Calculated properties

tetragonal LuNi2B2C [I4/mmm, tetragonal], (100) facet, 3.4 Å thick film by r2SCAN (remark: doubtful: it includes the strain energy of another functional's geometry) → specific surface energy 2.40 J m-2
PtPdSi [P-62m], (10-10) surface, 5.6 Å film by PBE → specific surface energy 1.56 J m-2
CsCd4P3 [R-3m], (11-20) surface, 4.3 Å film by PET-OMAD-S (machine-learned potential) → specific surface energy 0.41 J m-2
trigonal LaYO3 [P3m1, trigonal], (11-20) facet, 7.6 Å thick film by rev-vdW-DF2 → specific surface energy 1.31 J m-2
rock-salt ZrC [Fm-3m, cubic], (001) facet, 11.8 Å thick film by WC (remark: doubtful: it includes the strain energy of another functional's geometry) → specific surface energy 1.84 J m-2; vs experiment: ZrC (Fm-3m): mean surface energy 0.9 J/m²
monoclinic Sr2LaTaAs4 [C2/m, monoclinic], (100) facet, 14.3 Å thick film by r2SCAN (remark: doubtful: it includes the strain energy of another functional's geometry) → specific surface energy 1.24 J m-2
hawleyite (CdS), (110) facet, 10.3 Å thick film by PBEsol → specific surface energy 0.43 J m-2
tetragonal TiGeSb [P4/nmm, tetragonal], (100) facet, 9.2 Å thick film by LDA (remark: doubtful: it includes the strain energy of another functional's geometry) → specific surface energy 1.61 J m-2
monoclinic CoNiGeSi [P2_1/m, monoclinic], (001) facet, 5.8 Å thick film by LDA (remark: doubtful: it includes the strain energy of another functional's geometry) → specific surface energy 2.08 J m-2
rhombohedral HfSiC2 [R3m, rhombohedral], (11-20) facet, 8.2 Å thick film by PBEsol → specific surface energy 1.66 J m-2
rhombohedral ZnAl3C3 [R3m, rhombohedral], (11-20) facet, 6.8 Å thick film by PET-OMAD-S (machine-learned potential) → specific surface energy 1.88 J m-2
orthorhombic GeSc2SeTe3 [Imm2, orthorhombic], (100) facet, 11.6 Å thick film by LDA (remark: doubtful: it includes the strain energy of another functional's geometry) → specific surface energy 0.25 J m-2
zinc-blende ZnSe, (110) facet, 10.0 Å thick film by Stillinger-Weber (force field) → specific surface energy 0.95 J m-2; vs experiment: surface energy 0.6 J/m² ((110) face, fracture energy, fracture experiments)
Heusler MnNi2Ge, (110) facet, 8.2 Å thick film by CHGNet 0.3.0 (machine-learned potential) → specific surface energy 0.82 J m-2
orthorhombic In2O3 [Pbcn, orthorhombic], (100) facet, 16.0 Å thick film by PBEsol → specific surface energy 1.15 J m-2
bcc Nb, (111) facet, 8.5 Å thick film by EAM (force field) → specific surface energy 2.48 J m-2; vs experiment: Nb (Im-3m): mean surface energy 2.1 J/m² (high temperature, printed temperature unit doubtful)